Computed values

Within ωB97M-V/SMD//B3LYP-D4, the transition state in the aqueous oxidation of the Si-Si bond of SiH2F-SiH3 (a cluster model of silicon) by H2O2 with HCl (3 further explicit waters, etchant at 1 mol/L, its parts already together, one-step oxidation; at this point: 3 Si-O bonds form, Si-Si breaks, O-O breaks and 2 H transfers) is found to have a Wiberg bond order between the central Si and the leaving Si of 0.76, an IAO net charge q(Si) of the central atom of 1.02 e and an IAO-derived partial atomic charge on the Si being displaced of 0.35 e.
Within ωB97M-V/SMD//B3LYP-D4, INT1 on the aqueous pathway for HF2⁻ scission of the Si–Si bond of the silicon model cluster Si(SiH3)F2–SiH3 (4 further explicit waters, etchant at 1 mol/L, associative path; at this point: adduct) is found to have a Wiberg bond order between the central Si and the leaving Si of 0.92, an IAO net charge q(Si) of the central atom of 1.22 e and an IAO-derived partial atomic charge on the Si being displaced of 0.30 e.
the first transition state in the aqueous cleavage of the Si-Si bond of Si(SiH3)(OH)2-SiH3 (a cluster model of silicon) by HF (6 further explicit waters, etchant at 1 mol/L, associative path; at this point: Si-F forms) was studied in ωB97M-V/SMD//B3LYP-D4, where its Wiberg bond order between the central Si and the leaving Si equals 0.93, its IAO net charge q(Si) of the central atom equals 1.07 e, its IAO-derived partial atomic charge on the Si being displaced equals 0.35 e and its forming-bond Si–F Wiberg index equals 0.16.
Within ωB97M-V/SMD//B3LYP-D4, the first transition state in the aqueous oxidation of the Si-Si bond of SiH3-SiH3 (a cluster model of silicon) by H2O2 (6 further explicit waters, etchant at 1 mol/L, multistep oxidation; at this point: Si-O forms and 2 H transfers) is found to have a Wiberg bond order between the central Si and the leaving Si of 0.99, an IAO net charge q(Si) of the central atom of 0.45 e, an IAO-derived partial atomic charge on the Si being displaced of 0.36 e and a forming-bond Si–O Wiberg index of 0.15.